r²SCAN predicts that diffusion of the Ru vacancy along the coincidence interface of RuAl(110) with Ti-terminated TiN(111) (matched at 13:21 surface cells, rotated by 11.3°, TiN strained by 1.7% and -1.2%) (remark: this method missed its lab check; an idealized interface) has an energy change on moving the defect from bulk RuAl to the boundary (negative if energetically favourable) of -0.32 eV.
PBEsol gives diffusion of the pair of substitutional Si and a vacancy on Ru sites along the Σ3 (112)[11̄0] symmetric tilt grain boundary in CsCl-type RuAl (remark: not checked against measurements; the defect's lowest form includes an antisite, and might come apart) an energy change on moving the defect from bulk RuAl to the boundary (negative if energetically favourable) of -1.34 eV.